{"compound": "CoP", "space_group": "P6_3/mmc", "method": "AM05", "density of states within about 0.2 eV of the Fermi energy [states/eV per atom]": 0.545, "average electron speed at the Fermi level [10⁵ m/s]": 5.143}